First-principles data

| Formula | Space group | System | Functional | Remark | Result |
|---|---|---|---|---|---|
| α-cristobalite SiO2(101) with 4.9 single silanols per nm² | - | band of the free O-H stretch of hydrogen-bonded OH2 bonded to Y (one mode per cell) at the reacting site before the step Y-O-H* + HfCl4 → Y-O-HfCl3* + HCl (earlier: YCp3 binds at O-H and loses Cp as CpH, then H2O replaces the grafted group's Cp with OH, releasing CpH (twice)), 1.6 nm² cell | r2SCAN+rVV10 | such values missed their lab check in r2SCAN+rVV10; one OH had gained or lost an atom beforehand, which the equation doesn't show; noisy force constants; rough for a hydrogen-bonded group | anharmonic wavenumber (Morse estimate) 3620 cm-1 |
| NbC | Fm-3m | Sb migration by the vacancy mechanism, on C's site, paired with a vacancy of C | optB86b-vdW on r2SCAN geometries | the same calculation in r2SCAN missed its lab check | activation energy of diffusion at a fixed vacancy concentration 3.18 eV |
| the reaction 3/2 [RhCl(CO)2]2(g) + 8 SiH2I2(g) → Rh3Si4(s) + 4 SiI4(g) + 6 CO(g) + 13/2 H2(g) + 3 HCl(g) | - | - | r2SCAN+rVV10//rev-vdW-DF2 | this method missed its lab check, putting depositions too far uphill | electronic reaction energy -0.24 eV; reaction free energy with each gas at 1 bar (200 °C) -6.02 eV; reaction free energy with each gas at 1 bar (300 °C) -7.10 eV; reaction free energy with each gas at 1 bar (400 °C) -8.18 eV |
| polar orthorhombic (Pca21) HfO2 with Sc on 12.5% of the cation sites and compensating vacancies on 3.12% of the O sites | - | clamped to the polar phase's (001) plane at +2% biaxial strain, in its own lowest orientation, one quasi-random Hf28Sc4O62 cell | r²SCAN | not checked against measurements | shortest edge of the pseudocubic cell 4.985 Å; middle edge of the pseudocubic cell 5.141 Å; longest edge of the pseudocubic cell 5.325 Å |
| Si3N4(0001) (β phase, NH2: 6.0 nm⁻², NH: 6.0 nm⁻²) | - | Hf atom (in a molecule with no bond to the surface; bonded to 4 O) of intact adsorbed Hf(OtBu)4, adsorbate coverage of 0.67 per nm² | HSE06 ΔSCF on r2SCAN+rVV10 geometries | its lab check passed, but had no case like this; its calibration, in a metal, may not carry over; less sure for a transition metal in a compound | core-level Hf 4f7/2 binding energy (from the vacuum level of the adsorbate-free surface, calibrated to one measured line) 20.74 eV |
| short-circuited Ru(0001)/Pca2_1-HfO2(111)/Ru(0001) heterostructure | - | 6 cation planes thick, hcp Ru strained to fit the film, abrupt single-domain model, polarization counted from cubic fluorite, with 1/2 O removed and 1/2 N added for each outermost cation at its top interface, polarized toward the top interface | PBEsol with a finer k-mesh on r2SCAN+rVV10 geometries | not checked against measurements; includes any change in the interface's reconstruction | energy change from the stoichiometric interface (relative to O2 and N2 at 0 K, uncorrected) 1.75 eV per O replaced |
| (2×1)-reconstructed Si(100) surface with each dimer capped by one NH2 and one H and all NH2 on the same side of the row | - | band of the rock of NH2 bonded to Si (3 modes per cell) at the reacting site before the step N-H* + SiMe3(NMe2) → N-SiMe3* + HNMe2, cell covering 1.2 square nanometres | r2SCAN+rVV10 | not checked against measurements | infrared intensity (per cell, field normal to the surface) 0.0 km/mol |
| alpha-quartz GeO2 | - | defect pair of a fluorine substitutional on oxygen and a germanium vacancy defect (F_O–Vac_Ge), charge 0, spin 1/2, about C1 symmetry, nucleus: Ge with 4 O at 1.73 to 1.74 Å, 4.39 Å from the atom with the most spin | HSE | the isotropic part lacks core polarization | principal ⁷³Ge hyperfine value (smallest in size) 0.82 MHz; principal ⁷³Ge hyperfine value (middle in size) 0.85 MHz; principal ⁷³Ge hyperfine value (largest in size) 0.87 MHz |
| gas-phase ion-pair formation e⁻ + Mo(NtBu)(NMe2)2 → Mo(NtBu)(NMe2)⁻ + NMe2⁺ (rearranged) + e⁻ | - | - | r2SCAN-D4//ωB97X-D3(BJ) | not checked against measurements; a ground state's spin is unsure | thermochemical threshold energy at 0 K 8.34 eV |
| CH3CHCH2 adsorbed on Si-terminated PtSi(011) (axes b < a < c) precovered with 12.7 Pt per nm² | - | 1.58 nm² cell | r2SCAN+rVV10//rev-vdW-DF2 | the same calculation in rev-vdW-DF2 missed its lab check on clean surfaces; the surface itself rearranges; the layer rearranges into a lower form than its reference; the layer has a lower arrangement that the search missed; the layer is metastable | adsorption energy (negative if bound) -1.58 eV |
| decomposition of adsorbed Rh(CH2CHCH2)(CO)2 to adsorbed Rh(CH2CHCH2)(CO) and adsorbed CO on Rh(111) with 7.9 preadsorbed O atoms per nm² | - | 1.01 nm² of surface per periodic cell | RPBE//rev-vdW-DF2 | the layer rearranges into a higher form than its reference, and a lower one may exist; the saddle has no imaginary mode on a rigid slab; the search may have missed a lower arrangement of the layer | activation barrier from the adsorbed reactant 0.45 eV |
| reaction chd* → cyclo[CH2CHCHCHCHCH]* + H* on Mo(110) precovered with 1.7 PhEt per nm² | - | 1.75 nm² cell, PhEt: ethylbenzene, chd: 1,3-cyclohexadiene | RPBE//rev-vdW-DF2 | the layer rearranges into a higher form than its reference, and a lower one may exist; the search may have missed a lower arrangement of the layer | activation barrier from the adsorbed reactant 0.36 eV |
| wurtzite AlN | No. 186 | defect pair of a magnesium substitutional on aluminum and a titanium substitutional on aluminum (Mg_Al–Ti_Al), charge -1, spin 1/2, about Cs symmetry, nucleus: Al with 4 N at 1.84 to 1.90 Å, 3.12 Å from the atom with the most spin, mean of 2 alike | DD-PBE0 on HSE06 geometries | the isotropic part lacks core polarization | isotropic ²⁷Al hyperfine coupling a 7.35 MHz; axial ²⁷Al hyperfine coupling b (A∥ = a + 2b) 0.91 MHz |
| substitution equilibrium [Hf(OH)6]²⁻ + C4H6O5 ⇄ [Hf(C4H3O5)(OH)3]²⁻ + 3 H2O in aqueous medium | - | ligand, in any protonation state: L-malate | DLPNO-CCSD(T)/CBS//B3LYP-D4 plus ωB97M-V/SMD solvation with no outer waters | not checked against measurements, and ωB97M-V/SMD's mean absolute error on binding constants is 9.3 log units | log10 of the equilibrium constant at 25 °C 25.3 |
| gas-phase dissociation Ni(OH)(iPr-amd) → Ni(OH) + iPr-amd | - | iPr-amd: N,N'-diisopropylacetamidinato | r2SCAN-D4//ωB97X-D3(BJ) | not checked against measurements | bond dissociation energy at 0 K 3.88 eV |
| Ta in place of one Co atom 1.9 Å below the ferromagnetic Co(0001) surface | - | - | r2SCAN+rVV10 on rescaled rev-vdW-DF2 geometries | the same calculation in rev-vdW-DF2 missed its lab check on pure metals | substitution energy (Ta taken from solid Ta, Co returned to ferromagnetic solid Co) 0.47 eV; segregation energy (from the like site 4.0 Å deep, negative if this site is favored) -0.05 eV |
| zinc-blende SiGe | - | defect pair of a fluorine interstitial and an oxygen interstitial (F_i–O_i), an ordered alloy, charge 0, spin 1/2, about Cs symmetry, nucleus: Ge with 4 Si at 2.40 Å, 3.83 Å from the atom with the most spin | HSE | this charge is never the stable one; sensitive to the k-mesh; the isotropic part lacks core polarization | isotropic ⁷³Ge hyperfine coupling a -13.8 MHz; axial ⁷³Ge hyperfine coupling b (A∥ = a + 2b) -2.76 MHz |
| Al8SbAs7 | No. 216 | fluorine interstitial (F_i), atomically ordered alloy | r²SCAN | - | distance from the F atom to its nearest neighbour, Al (charge +1) 1.75 Å |
| a Ga dangling bond (backed by three N) with added SH near the interface of Si3N4 on the polar faces of GaN | - | 0.6 Å into the GaN from interface 1, the Ga face, (0001), of GaN against Si3N4 | r²SCAN | one site in one model; the glass itself may hold the carrier; a lower structure may be missing; the passivant also bonds to other atoms; a nearby site is lower; a lower state of another sort isn't counted; its depth differs with its charge; the same calculation in HSE06 missed its lab check | transition level above valence band of GaN (+2/0) 0.48 eV |
| gaseous BH3(NMe3) | - | name: trihydrido(trimethylamine)boron | binary-encounter-Bethe (BEB) theory on G0W0 levels//ωB97X-D3(BJ) | not checked against measurements | total electron-impact ionization cross section at 12 eV 0.462 Å²; total electron-impact ionization cross section at 15 eV 1.75 Å²; total electron-impact ionization cross section at 20 eV 5.04 Å²; total electron-impact ionization cross section at 30 eV 9.91 Å²; total electron-impact ionization cross section at 50 eV 13.8 Å²; total electron-impact ionization cross section at 70 eV 14.6 Å² |
| zinc and hafnium co-doped AlN, hexagonal BN-like polymorph with planarity enforced, 8.33% and 8.33% of cation sites respectively | - | on a wurtzite-phase (0001) template at +3% epitaxial strain, single quasirandom Al40Zn4Hf4N48 supercell | DFT-LDA | not checked against measurements | lattice constant a 3.238 Å; lattice constant c 4.324 Å |
| amorphous Ga-Zn mixed oxide with a molar Ga-to-Zn ratio of 1:2 | - | Zn atom (bonded to 4 O; 3.80 Å from the defect) at an O vacancy (charge 0; the missing O was bonded to 1 Ga and 3 Zn; nearest metals Zn at 1.6 Å, Zn at 1.7 Å, Ga at 1.8 Å, Zn at 2.3 Å and Zn at 3.5 Å) | r²SCAN | such values missed their lab check; a learned potential made the glass | quadrupole coupling C_Q of ⁶⁷Zn -21.4 MHz; field-gradient asymmetry η 0.49 |
| wurtzite GaN | No. 186 | defect pair of a cadmium substitutional on gallium and a nitrogen vacancy defect (Cd_Ga–Vac_N), charge +1, spin 1/2, about Cs symmetry, nucleus: Ga with 4 N at 1.89 to 1.96 Å, 3.18 Å from the atom with the most spin | DD-PBE0 on HSE06 geometries | this charge is never the stable one; the sign means little, as η is near 1 | quadrupole coupling eQVzz/h of ⁶⁹Ga -13.7 MHz |
| F + Si(OCH3)4 → HF + Si(OCH2)(OCH3)3 (abstraction, gas phase) | - | - | ωB97M-V//ωB97X-D3(BJ) | - | reaction enthalpy at 298 K -156.5 kJ/mol; Gibbs energy of reaction at 100 °C and 1 bar -168.2 kJ/mol; Gibbs energy of reaction at 200 °C and 1 bar -171.9 kJ/mol; Gibbs energy of reaction at 300 °C and 1 bar -175.8 kJ/mol; Gibbs energy of reaction at 400 °C and 1 bar -179.8 kJ/mol |